At the r2SCAN+SOC level, Al₃CuY₂ (010) [Cm] (11.1-Å-thick slab) shows a work function of 3.84 eV. According to HSE, Cu₂PdSc₈ (110) [C2/m] (8.9-Å-thick slab) has a work function of 3.06 eV. According to HSE, CuTi₂H₂ (100) [I4/mmm] (4.7-Å-thick slab) has a work function of 3.42 eV. According to DFT-LDA, the (10-10) surface of Mg6Rh2Pd [P-3m1] (7.8 Å film) has a work function of 4.00 eV. At the GGA-PBEsol level, 3R-CaGe₂ (112̄0) [R3̄m] (9.9-Å-thick slab) shows a work function of 3.69 eV. At the HSE level, MoNb (001) [Fd3̄m] (12.8-Å-thick slab) shows a work function of 3.52 eV. According to GGA-PBEsol, the (100) surface of CsNaSb [I4/mmm] (8.2 Å film) has a work function of 2.68 eV. According to SCAN+rVV10, SnAlS₂ (112̄0) [R3̄m] (5.2-Å-thick slab) has a work function of 5.24 eV. According to r²SCAN, AlFe₂ (0001) [P3̄m1] (12.7-Å-thick slab) has a work function of 3.87 eV. According to DFT-LDA, the (101) surface of WPt3Cu2 [P4/mmm] (8.0 Å film) has a work function of 5.31 eV. At the rMS-RPBEl level, Nb₃ZrC₃ (112̄0) [R3m] (7.9-Å-thick slab) shows a work function of 3.14 eV. According to GGA-PBEsol, SnAg₆Mg₈ (112̄0) [R3̄] (8.0-Å-thick slab) has a work function of 3.94 eV. According to r²SCAN, the (100) surface of In2Ga2BAs5 [I-4m2] (5.9 Å film) (remark: doubtful) has a work function of 4.85 eV. At the DFT-LDA level, Mg₃Ba₄ (101) [I4/mmm] (4.2-Å-thick slab) shows a work function of 1.17 eV. At the HSE level, Zn₃Zr₂ (001) [Cmcm] (8.4-Å-thick slab) shows a work function of 4.07 eV. At the GGA-PBEsol level, CoNbP (010) [Pnma] (5.4-Å-thick slab) shows a work function of 4.48 eV.